DFT results

Formula & Symmetry & Case & Functional & Remark & Result \\
\hline
Au$_{6}$In$_{2}$Sn & C2/m & - & r2SCAN meta-GGA & - & mean atomic volume 19.9 A^3/atom \\
ZrNb$_{3}$CN$_{3}$(11$\bar{2}$0) surface & P3m1 & 6.1 Å film & DFT (PBEsol) & - & WF 3.88 eV \\
W3Ti5Si8 & Pmm2 & neutral Si vacancy (site 3 of 4), 32-atom cell & HISS+SOC & - & D(E) averaged from about 0.4 eV below to about 0.4 eV above E$_{F}$ 0.392 states/eV per atom \\
Mg$_{14}$CuAl & P$\bar{6}$m2 & neutral Al self-interstitial (Al$_{i}$), 48-atom cell, from the pure elements & MS0 & doubtful: it includes the strain energy of another functional's geometry & defect formation energy 0.44 eV \\